formula	space group	theory	result
Cu6AgGa6	Immm	r2SCAN	unscreened plasma energy of free electrons 5.19 eV; least unscreened plasma energy over polarisations 4.77 eV; lowest plasmon 14.61 eV; plasmonic quality −ε1/ε2 at 633 nm 0.70; sunlight absorbed by an opaque piece 26 %; daylight through a 10 nm film 16 %
rhombohedral Ba₂Pt₆SiB	R3̄m, No. 166	r2SCAN	unscreened plasma energy of free electrons 2.71 eV; least unscreened plasma energy over polarisations 1.22 eV; lowest plasmon 12.21 eV; sunlight absorbed by an opaque piece 45 %; daylight through a 10 nm film 26 %; width of hyperbolic range 0.00 eV